{"formula": "ordered Bi2Te2.25S0.75", "sg": "Pm", "xc": "LDA", "remark": "doubtful: it includes the strain energy of another functional's geometry", "ΔE_mix vs. Pnma Bi2S3 and Pnma Bi2Te3 [meV atom⁻¹]": 32.52}